DFT results

Compound & Case & Method & Remark & Result \\
\hline
non-crystalline InGaZnO₄ formed by cooling at 270 kelvin per picosecond & O atom (bonded to 1 In, 2 Ga and 1 Zn; 2.96 Å from the defect) at an O vacancy (charge +2; the missing O was bonded to 1 In, 1 Ga and 1 Zn; nearest metals In at 2.6 Å, Zn at 2.7 Å, Zn at 2.8 Å, Ga at 2.9 Å and In at 3.1 Å) & r²SCAN & such values missed their lab check; a learned potential made the glass; includes a lasting rearrangement of the glass & ¹⁷O C_Q -2.59 MHz; EFG asymmetry parameter η 0.61 \\
amorphous form of In₂O₃ & O atom (bonded to 4 In; 3.05 Å from the defect) at an O vacancy holding two H (charge 0; as two H on metals; the missing O was bonded to 4 In; nearest metals In at 2.0 Å, In at 2.2 Å, In at 2.3 Å, In at 2.6 Å and In at 3.7 Å) & LAK on r²SCAN geometries & such values missed their lab check; a learned potential made the glass & ¹⁷O C_Q -2.07 MHz \\
amorphous In-Ga-Zn oxide (In:Ga:Zn = 2:1:1) & O atom (bonded to 1 In, 1 Ga and 2 Zn; 2.87 Å from the defect) at an O vacancy holding two H (charge +2; as one H on metal and a hydroxyl; the missing O was bonded to 1 In, 1 Ga and 1 Zn; nearest metals Ga at 1.8 Å, Zn at 2.1 Å, In at 2.1 Å, Ga at 3.0 Å and Zn at 3.6 Å) & LAK on r²SCAN geometries & such values missed their lab check; a learned potential made the glass; includes a lasting rearrangement of the glass & ¹⁷O C_Q 2.56 MHz \\
amorphous indium gallium zinc oxide with an atomic ratio of In:Ga:Zn = 1:1:2 & O atom (bonded to 1 Ga and 2 Zn; 3.71 Å from the defect) at interstitial H (charge -1; as a hydroxyl; nearest metals Ga at 2.3 Å, Zn at 2.4 Å, Zn at 2.5 Å, Ga at 2.6 Å and In at 2.8 Å) & HSE06 on r²SCAN geometries & such values missed their lab check; a learned potential made the glass; metals trap two of the electrons, and in HSE06 such forms are almost never as stable as charge +1; includes a lasting rearrangement of the glass; the sign means little, as η is near 1 & ¹⁷O C_Q 4.77 MHz \\
a-InZnO (In:Zn = 1:3) & O atom (bonded to 1 In and 3 Zn at 1.95 to 2.17 Å), melt-quench model no. 1, without defects & r²SCAN with semicore states & such values missed their lab check; a learned potential made the glass & ¹⁷O C_Q -1.32 MHz \\
amorphous In-Ga-Zn oxide (In:Ga:Zn = 3:2:1) & O atom (neighbours Ga at 1.87 Å (which has 3 O), In at 2.06 Å (6 O), In at 2.11 Å (6 O); 3.18 Å from the defect) at an O vacancy holding one H (charge -1; as H on metal; the missing O was bonded to 3 In and 1 Ga; nearest metals Ga at 1.6 Å, In at 1.7 Å, In at 2.3 Å, In at 2.5 Å and Ga at 3.7 Å) & LAK on r²SCAN geometries & such values missed their lab check; a learned potential made the glass; it may ionize in a larger cell; metals trap two of the electrons, and in HSE06 such forms are almost never as stable as charge +1 & ¹⁷O C_Q 4.21 MHz; EFG asymmetry parameter η 0.20 \\
amorphous indium gallium zinc oxide with an atomic ratio of In:Ga:Zn = 1:3:6 & O atom (bonded to 2 Ga and 1 Zn; 3.71 Å from the defect) at an O vacancy holding two H (charge +2; as one H on metal and a hydroxyl; the missing O was bonded to 1 Ga and 3 Zn; nearest metals Ga at 1.7 Å, Zn at 2.0 Å, Zn at 2.1 Å, Zn at 2.4 Å and Ga at 3.3 Å) & HSE06 on r²SCAN geometries & such values missed their lab check; a learned potential made the glass; includes a lasting rearrangement of the glass & ¹⁷O C_Q 4.38 MHz \\
amorphous indium gallium zinc oxide with an atomic ratio of In:Ga:Zn = 2:2:1 & O atom (bonded to 2 In and 1 Ga at 1.98 to 2.10 Å), melt-quench model no. 2, without defects & r²SCAN & such values missed their lab check; a learned potential made the glass & ¹⁷O C_Q 5.71 MHz; EFG asymmetry parameter η 0.62 \\
amorphous indium gallium zinc oxide with an atomic ratio of In:Ga:Zn = 4:2:3 & O atom (bonded to 3 In and 1 Zn; 2.42 Å from the defect) at an O vacancy (charge +2; the missing O was bonded to 2 In and 2 Zn; nearest metals In at 2.2 Å, Zn at 2.3 Å, Zn at 2.4 Å, In at 2.5 Å and In at 3.4 Å) & LAK on r²SCAN geometries & such values missed their lab check; a learned potential made the glass & ¹⁷O C_Q -3.24 MHz \\
a-GaZnO (Ga:Zn = 2:1) & O atom (bonded to 1 Ga and 2 Zn at 1.81 to 1.94 Å), melt-quench model no. 1, without defects & r²SCAN & such values missed their lab check; a learned potential made the glass & ¹⁷O C_Q 5.13 MHz; EFG asymmetry parameter η 0.76 \\
a-InZnO (In:Zn = 1:2) & O atom (bonded to 2 In and 2 Zn; to 2 In and 1 Zn without the defect; 1.76 Å from the defect) at interstitial H (charge -1; as a hydroxyl; nearest metals Zn at 2.4 Å, In at 2.4 Å, In at 2.8 Å, Zn at 3.0 Å and In at 3.0 Å) & LAK on r²SCAN geometries & such values missed their lab check; a learned potential made the glass; it may ionize in a larger cell; metals trap two of the electrons, and in HSE06 such forms are almost never as stable as charge +1; the sign means little, as η is near 1 & ¹⁷O C_Q 3.42 MHz \\
amorphous indium gallium zinc oxide with an atomic ratio of In:Ga:Zn = 1:2:1 & O atom (bonded to 1 In and 2 Ga; to 1 In, 2 Ga and 1 Zn without the defect; 2.62 Å from the defect) at an O vacancy (charge +2; the missing O was bonded to 2 In and 1 Ga; nearest metals In at 2.4 Å, Ga at 2.6 Å, Ga at 2.8 Å, In at 3.0 Å and Ga at 3.2 Å) & HSE06 on r²SCAN geometries & such values missed their lab check; a learned potential made the glass & ¹⁷O C_Q 4.63 MHz \\
a-InGaO (In:Ga = 1:1) & O atom (bonded to 1 In and 2 Ga; 3.33 Å from the defect) at an O vacancy (charge +2; the missing O was bonded to 2 In and 1 Ga; nearest metals In at 2.1 Å, In at 2.4 Å, Ga at 2.6 Å, Ga at 3.6 Å and In at 3.7 Å) & r²SCAN & such values missed their lab check; a learned potential made the glass; includes a lasting rearrangement of the glass & ¹⁷O C_Q 6.20 MHz; EFG asymmetry parameter η 0.21 \\
amorphous indium gallium zinc oxide with an atomic ratio of In:Ga:Zn = 1:4:1 & O atom (bonded to 3 Ga; to 3 Ga and 1 Zn without the defect; 2.89 Å from the defect) at an O vacancy holding one H (charge +1; as H on metal; the missing O was bonded to 1 In and 2 Ga; nearest metals Zn at 2.0 Å, In at 2.3 Å, Ga at 2.7 Å, Ga at 3.1 Å and Ga at 3.4 Å) & r²SCAN & such values missed their lab check; a learned potential made the glass; includes a lasting rearrangement of the glass & ¹⁷O C_Q 5.04 MHz; EFG asymmetry parameter η 0.78 \\
amorphous indium gallium zinc oxide with an atomic ratio of In:Ga:Zn = 2:1:3 & O atom (bonded to 1 In and 2 Ga; 3.24 Å from the defect) at interstitial H (charge -1; as H on metal; nearest metals In at 1.7 Å, Ga at 2.6 Å, Zn at 2.7 Å, Ga at 2.8 Å and Zn at 3.1 Å) & HSE06 on r²SCAN geometries & such values missed their lab check; a learned potential made the glass; usually not the lowest form at this charge; includes a lasting rearrangement of the glass & ¹⁷O C_Q 4.79 MHz \\
amorphous indium gallium zinc oxide with an atomic ratio of In:Ga:Zn = 2:1:2 & O atom (bonded to 3 In and 1 Ga at 1.89 to 2.28 Å), melt-quench model no. 3, without defects & r²SCAN & such values missed their lab check; a learned potential made the glass & ¹⁷O C_Q 2.11 MHz; EFG asymmetry parameter η 0.83 \\